Within PBEsol+DMFT, VTaS4 [P21212] is found to have a maximum long-time d-shell magnetic moment in the paramagnetic phase of 1.356 μ_B, a maximum instantaneous local moment of a d shell of 2.150 μ_B and a quasiparticle mass enhancement of 2.509.